When Au on the Cd site (AuCd) in tetragonal CdCuAgSiS4 (I-4) (1 out of 4) is calculated with PBEsol, the ΔE_sub is 1.63 eV. We ran PBEsol on a neutral Pd-on-Zr antisite (PdZr) (5-fold site) in triclinic Pd4Zr2HfAs4 (P1) (calculated in a cell of 33 atoms) and found that its DOS near EF (about ±0.4 eV) is 0.385 states/eV per atom. When δ-elemental chromium is calculated with SCAN, the DOS near EF (about ±0.4 eV) is 0.667 states/eV per atom. We ran r2SCAN on a neutral Se vacancy defect (VSe) (7-fold site) in monoclinic K3GeSe3 (C2/m) (calculated in a cell of 28 atoms) and found that its average outward relaxation of the first-neighbor shell around the defect is -0.351 angstrom and its max. displacement of host atoms is 0.352 angstrom. We ran r2SCAN+SOC on trigonal Pt2Se3Te (P3m1) and found that its DOS near EF (about ±0.4 eV) is 0.288 states/eV per atom. We ran vdW-DF-cx on the (10-10) surface of La3Rh2In3 (P-62m) (19.8 Å film) and found that its E_vac − EF is 2.11 eV. We ran PBEsol on a neutral Cl vacancy defect (VCl) (1-fold site) in a sheet of silver tetrachloroaurate (calculated in a cell of 36 atoms) and found that its ionization potential (IP) is 6.49 eV. We ran optB88-vdW on tetragonal InY4Se3 (I4/mmm) and found that its DOS near EF (about ±0.4 eV) is 0.331 states/eV per atom.